Compound & Space group & System & Theory & Remark & Result \\
\hline
HfSnSSe3 & - & neutral Se vacancy (site 3 of 3) in a sheet, 24-atom cell & GGA-PBEsol & doubtful & EA 5.25 eV \\
HfNbMn2 & P4/mmm & Zr substituting for Nb, 1 in 8 & r2SCAN+rVV10 & doubtful & total spin moment per cell 5.11 μ_B \\
FeCo$_6$Ni$_2$ & - & thin film exposing the (001) face, approximately 10 Å thick, indexed in the ordered unit cell, with Pt on the outermost Co sites & r²SCAN & - & magnetization M 1.38 μB/atom \\
Sc$_3$CuAl$_2$ & - & thin film exposing the (101) face, thickness ≈ 12 Å, indexed as {310} in the underlying cubic cell, Ga substituted for the outermost Al & HSE & - & computed band gap E$_g$ 0.00 eV \\
monoclinic TiMo$_2$S$_3$Se$_3$ & #8 & nanosheet, 2-layer & r2SCAN+D3(BJ) & doubtful & EA 5.75 eV \\
Ba5Au2O8 & I4/mmm & neutral O interstitial, 30-atom cell, from the pure elements & LDA & doubtful: it includes the strain energy of another functional's geometry & energy of formation 0.26 eV \\
orthorhombic Cu$_3$PS$_2$Se$_2$ & #31 & I incorporated on the Se sublattice (site 1 of 2), 1-in-8 replacement & HSE & - & computed maximum gap around the Fermi energy 0.791 eV; computed energy gap between occupied and unoccupied states 0.791 eV; total spin moment per cell 1 μ_B; largest local spin magnetic moment μ$_{spin}$ 0.230 μ_B \\
monoclinic Ga$_7$P$_6$As & #8 & Ge incorporated on the P sublattice (site 4 of 6), 1-in-12 replacement & HSE & doubtful: it includes the strain energy of another functional's geometry & substitution energy 1.96 eV \\
hexagonal KSrBi & #194 & - & GGA-PBEsol & without LO-TO splitting & top zone-centre optical mode 141 cm^-1 \\
(110) orthorhombic GaAlAsSb surface & #26 & d$_{slab}$ = 14.4 Å & PET-OMat-S (machine-learned potential) & - & surface energy 0.44 J/m2 \\
(10-10) hexagonal Sr$_6$RhSb$_2$ surface & #189 & d$_{slab}$ = 15.0 Å & HSE & - & computed band gap E$_g$ 0.00 eV \\
monoclinic Ti$_3$TaAl$_4$ & #12 & Zn incorporated on the Al sublattice (site 1 of 2), 1-in-16 replacement & HSE & - & density of states within about 0.4 eV of the Fermi energy 0.513 states/eV per atom \\